DFT results

hexagonal Ti2AlN (P6_3/mmc, no. 194), potassium diffusion via vacancies, substituting for Al, as a complex with a vacant Al site by PBEsol on r²SCAN geometries (remark: not checked against measurements; activation energies built on it missed their lab check) -> migration barrier within the (001) plane 1.09 eV, maximum saddle-point energy of the dopant-moving jumps, with the lowest dopant–vacancy pair as zero 1.09 eV
zinc-blende boron arsenide, Mn_i diffusion, path: the lowest for long-range travel, charge 0 by r²SCAN (remark: not checked against measurements) -> migration barrier Em 1.83 eV, migration volume (positive if pressure raises the barrier) 5.6 Å3, minimum ∂Em/∂ε_biax over orientations, (001) plane, tensile strain positive -99 meV/%, highest slope of migration energy vs. tensile biaxial strain in the (001) plane among hop orientations -46 meV/%, min. dE_m/dε over orientations (uniaxial stress ∥ [110], tensile ε > 0) -109 meV/%, maximum strain derivative of the migration barrier over orientations, uniaxial stress along [110] (tensile strain positive) 30 meV/%
MoSi2 (I4/mmm), Ga migration by the vacancy mechanism, on Si's site, paired with a vacancy of Si by r²SCAN (remark: not checked against measurements; activation energies built on it missed their lab check) -> migration barrier within the (001) plane 0.61 eV, upper bound on the 3D migration barrier 1.47 eV, maximum saddle-point energy of the dopant-moving jumps, with the lowest dopant–vacancy pair as zero 0.35 eV
diffusion of the pair of substitutional Al and a vacancy on Si sites along the (211) twin boundary in C11b WSi2 by r²SCAN (remark: not checked against measurements) -> energy barrier to migration along [1-20] 1.67 eV, energy barrier to migration along [21-5] 1.67 eV, migration barrier along the easiest direction, referenced to bulk 1.01 eV
HfSiO4 (I41/amd), Pt migration by the interstitial mechanism, path: the lowest for long-range travel along one line, charge +2 by r²SCAN (remark: not checked against measurements) -> migration barrier Em 1.12 eV, migration volume (positive if pressure raises the barrier) 0.3 Å3, rate of change of the diffusion barrier with equibiaxial tensile strain in the (001) plane -43 meV/%, strain sensitivity of the diffusion (migration) barrier, ∂Em/∂ε, uniaxial stress along [100], tension positive -21 meV/%
migration of the complex of substitutional Si and a vacancy on Al sites along the Σ3 (111) symmetric tilt grain boundary about [1-10] in CsCl-structured IrAl by PBEsol (remark: not checked against measurements) -> energy barrier to migration along [1-10] 1.94 eV, energy barrier to migration along [11-2] 1.94 eV, migration barrier along the easiest direction, referenced to bulk -0.62 eV, migration barrier in the easiest direction minus the bulk's, plus the segregation energy 0.10 eV
diffusion of the pair of substitutional Ta and a vacancy on Si sites in bulk fluorite NiSi2 by RPBE (remark: not checked against measurements) -> migration activation energy 1.52 eV
interstitial N diffusion along the Σ3 (112)[1-10] symmetric tilt boundary of CsCl-type RuAl by r²SCAN (remark: not checked against measurements) -> energy barrier to migration along [1-10] 2.00 eV, energy barrier to migration along [11-1] 2.48 eV, migration barrier along the easiest direction, referenced to bulk 0.02 eV, migration barrier in the easiest direction minus the bulk's, plus the segregation energy -0.98 eV
diffusion of the pair of substitutional In and a vacancy on Ni sites in bulk CsCl-type NiAl by r²SCAN (remark: not checked against measurements) -> migration activation energy 2.74 eV
trigonal diniobium nitride (P-31m, no. 162), palladium diffusion via vacancies, substituting for Nb, as a complex with a vacant Nb site by RPBE on r²SCAN geometries (remark: not checked against measurements; activation energies built on it missed their lab check) -> migration barrier within the (001) plane 2.98 eV, upper bound on the 3D migration barrier 3.08 eV, maximum saddle-point energy of the dopant-moving jumps, with the lowest dopant–vacancy pair as zero 0.87 eV
diffusion of the pair of substitutional Cu and a vacancy on Ta sites along the (10-13) twin boundary in WC-type TaN by r²SCAN (remark: not checked against measurements) -> energy barrier to migration along [1-210] 2.38 eV, energy barrier to migration along [30-3-2] 5.31 eV
hexagonal molybdenum monocarbide (P-6m2, no. 187), indium diffusion via vacancies, substituting for Mo, as a complex with a vacant Mo site by PBEsol on r²SCAN geometries (remark: not checked against measurements; activation energies built on it missed their lab check) -> migration barrier within the (001) plane 4.06 eV, upper bound on the 3D migration barrier 4.15 eV, maximum saddle-point energy of the dopant-moving jumps, with the lowest dopant–vacancy pair as zero 2.15 eV